Calculated properties

With rev-vdW-DF2, we obtain for mercurous sulfate [P2/c, no. 13] a theoretical E_gap of 1.84 eV. With GW (G0W0 from PBE), we obtain for MoSTe [R3m, no. 160] a theoretical E_gap of 0.58 eV.